formula	method	remark	energy relative to the composition-weighted average of GaN and InN in their F-43m forms [meV per atom]
luzonite-type In0.25Ga0.75N	PW91	doubtful: it includes the strain energy of another functional's geometry	42.54